Computed values

Task: estimate the DFT (r2SCAN) result for orthorhombic La2GaSn2 (Pmc21).
Answer: computed band gap 0.00 eV

Q: What does DFT (r2SCAN) give for orthorhombic Tl2Cd2Te3 (Pnma)?
A: The formation energy is -0.47 eV per atom.

Task: estimate the DFT (r2SCAN) result for SrLaCrTaO6 (P21).
Answer: density 6.99 g/cm³, energy above competing phases 80 meV/atom and cohesive energy 6.56 eV/atom

Task: estimate the DFT (r2SCAN) result for VCr2B2 (Cmmm).
Answer: density 6.45 g/cm³, energy above competing phases 32 meV/atom, cohesive energy 5.31 eV/atom and states at Fermi level 0.62 per eV per atom

Q: What does r2SCAN+rVV10 give for cubic Fr2CsYBr6 (Fm-3m)?
A: The magnetic moment is 0.00 μB per atom.

Q: What does DFT (PBE) give for kagome FeSn (P6/mmm)?
A: The magnetic moment is 0.00 μB per atom.

Q: What does the learned potential PET-MAD, at its own relaxed structure and not DFT's give for TiNbSi (I4/mmm)?
A: The volume, as a learned potential alone relaxes it is 15.69 Å³ per atom, the formation energy, as a learned potential alone relaxes it is -0.683 eV per atom and the energy above rivals, as a learned potential alone relaxes it is 58 meV per atom.

Task: estimate the PBEsol+DMFT at 600 K with a fixed double counting result for TaFeP (Pnma) (double counting: fixed, kelvin: 600).
Answer: magnetic ions' share of the states at the poorer edge of the gap by DMFT, taken as 0 if there is no gap or a wide band sets it 0.0 %

Q: What does DFT (r2SCAN) give for pyrite-type CuSe2?
A: The density is 6.38 g/cm³, the energy above competing phases is 6 meV/atom, the cohesive energy is 3.11 eV/atom and the states at Fermi level is 0.57 per eV per atom.

Task: estimate the DFT (r2SCAN) result for scheelite-type CaSeO4.
Answer: volume 12.4 Å³ per atom

Q: What does r2SCAN+rVV10 give for triclinic AgCoCl4 (P-1)?
A: The magnetic moment is 0.00 μB per atom.

Task: estimate the hybrid DFT (HSE06) result for orthorhombic RbK2AgO2 (Pnnm).
Answer: formation energy -0.90 eV per atom

Task: estimate the DFT (r2SCAN) result for Cu4TiS4 (I-42m).
Answer: density 4.47 g/cm³, energy above competing phases 86 meV/atom and cohesive energy 4.21 eV/atom

Q: What does r2SCAN+U give for orthorhombic FeScO3 (Pnma)?
A: The computed least direct gap is 1.97 eV.

Task: estimate the r2SCAN0 result for elpasolite Cs2NaLaCl6 (Fm-3m).
Answer: computed least direct gap 7.62 eV, density 3.20 g/cm³ and energy above competing phases 14 meV/atom
Experiment gives Cs2NaLaCl6 (elpasolite, Fm-3m) a density of 3.26 g/cm³ (single crystal, Ce-doped).

Q: What does DFT (r2SCAN) give for rhombohedral Sr2BiAlO6 (R-3)?
A: The density is 6.72 g/cm³, the energy above competing phases is 22 meV/atom and the cohesive energy is 5.13 eV/atom.